First-principles data

Task: estimate the r²SCAN+D3(BJ) result for triclinic Zr3S2Te2Se2 [#1] (P1-type order, 53% pairs of dissimilar atoms).
Answer: energy per atom referenced to the P1-ordered phase with 67% unlike pairs 1.112 meV/atom

Q: What does PBEsol give for monoclinic AgCuGa2Te3Se [#8]?
A: The energy per atom referenced to the P1-ordered phase with 67% unlike pairs is 13.94 meV/atom.

Q: What does PBEsol give for monoclinic Ag2CdGeTe3S [#8] (Cm-type order, 50% pairs of dissimilar atoms)?
A: The energy per atom referenced to the P1-ordered phase with 67% unlike pairs is 3.973 meV/atom.

Q: What does PBEsol+D3 give for CuAgAl2S3Te [Pm] (remark: doubtful: it includes the strain energy of another functional's geometry)?
A: The energy per atom referenced to the P1-ordered phase with 67% unlike pairs is 78.10 meV/atom.

Q: What does r²SCAN give for monoclinic BeCu2SiTeSe3 [#8] (remark: doubtful: it includes the strain energy of another functional's geometry)?
A: The energy per atom referenced to the P1-ordered phase with 67% unlike pairs is 31.29 meV/atom.

Task: estimate the r²SCAN result for Ag2InGaSeTe3 [P1] (P1 order with 50% unlike pairs).
Answer: energy per atom referenced to the P1-ordered phase with 67% unlike pairs 39.38 meV/atom

Task: estimate the r²SCANh result for triclinic In5As2P2Sb [#1] (P1-type order, 44% pairs of dissimilar atoms) (remark: doubtful: it includes the strain energy of another functional's geometry).
Answer: energy per atom referenced to the P1-ordered phase with 67% unlike pairs 2.541 meV/atom

Task: estimate the HSE06 result for MgIn2SeSTe2 [Cm].
Answer: energy per atom referenced to the P1-ordered phase with 67% unlike pairs 11.54 meV/atom

Q: What does LDA give for triclinic HfZr2S5Te [#1] (P1-type order, 44% pairs of dissimilar atoms) (remark: doubtful: it includes the strain energy of another functional's geometry)?
A: The energy per atom referenced to the P1-ordered phase with 67% unlike pairs is 0.349 meV/atom.